Calculated properties

PBEsol predicts that Mg2BeHgZn2Te6 (C2) (+6.75% shear strain between [100] and [010]) (remark: doubtful) has a mean electronic dielectric constant ε$_{∞}$ of 8.408 and a polarization-averaged long-wavelength refractive index of 2.900.

r2SCAN+D3(BJ)-ATM gives Cd2GeSe4 (I-42m) (+0.8% biaxial strain in the (001) plane) a mean electronic dielectric constant ε$_{∞}$ of 6.117 and a polarization-averaged long-wavelength refractive index of 2.473.

PBEsol predicts that cubic ordered Mg$_{0.75}$Hg$_{0.25}$Se (P$\bar{4}$3m, no. 215) has a mean electronic dielectric constant ε$_{∞}$ of 6.119, a mean phonon thermal conductivity κ$_{ph}$ at a temperature of 300 K of 3.004 W m-1 K-1, an average lattice thermal conductivity of the isotopically pure crystal at 300 K of 3.075 W m-1 K-1, a polarization-averaged long-wavelength refractive index of 2.474 and a double refraction (n$_{e}$ − n$_{o}$) of 0.000.

PBEsol gives cubic silver sodium iridium hydride (Ag$_{2}$NaIrH$_{6}$) (Fm$\bar{3}$m, no. 225) a mean electronic dielectric constant ε$_{∞}$ of 5.962, a polarization-averaged long-wavelength refractive index of 2.442 and a double refraction (n$_{e}$ − n$_{o}$) of 0.000.

r2SCAN predicts that rhombohedral Al$_{2}$BGa$_{2}$P$_{5}$ (R3m, no. 160) ((10$\bar{1}$0)-plane biaxial strain: +1%) (remark: doubtful) has a mean electronic dielectric constant ε$_{∞}$ of 8.745 and a polarization-averaged long-wavelength refractive index of 2.957.

PBEsol gives tetragonal AgKNbO$_{4}$Rb (I$\bar{4}$, no. 82) a mean electronic dielectric constant ε$_{∞}$ of 3.313, a polarization-averaged long-wavelength refractive index of 1.820 and a double refraction (n$_{e}$ − n$_{o}$) of 0.060.

PBEsol+D3(BJ) predicts that CdSbO2Cl (P21/m) has a mean electronic dielectric constant ε$_{∞}$ of 4.702 and a polarization-averaged long-wavelength refractive index of 2.168.

r2SCAN predicts that tetragonal AgAlGaKS$_{4}$ (I$\bar{4}$, no. 82) has a mean electronic dielectric constant ε$_{∞}$ of 4.739 and a polarization-averaged long-wavelength refractive index of 2.177.